Q: What does WC give for BaSrMoWO8 (space group I-4m2)?
A: The formation energy is -2.65 eV/atom.

Q: What does OFR2 give for TaNiGa (space group P-6m2)?
A: The formation energy is -0.31 eV/atom.

Q: What does DFT (LDA) give for TiPdPtGa (space group F-43m)?
A: The formation energy is -0.76 eV/atom.

Q: What does vdW-DF3-opt2 give for LaIr2Zn2 (space group I4/mmm)?
A: The formation energy is -0.39 eV/atom.